With DFT-r2SCAN, we obtain for a pair made of Ta replacing Hf and Ga replacing Hf in HfZrO4 (HZO) (Pc) (polar orthorhombic phase, Hf and Zr in alternate (001) planes, charge 0, atom: Ta with 7 O at 1.93 to 2.24 Å, part of the defect) a Ta Bader charge q (ground state) of 2.95 e.
With r2SCAN on HSE06 geometries, we obtain for a pair made of a B-site vacancy and C replacing B in BN (boron nitride) (F-43m) (charge -1, spin 1/2, about Cs symmetry, nucleus: B with 4 N at 1.48 to 1.60 Å, 3.05 Å from the atom with the most spin, mean of 2 alike) a boron-11 quadrupole coupling constant (QCC) of -1.22 MHz and a spin density integrated over the atom's Voronoi cell of -0.002 electrons.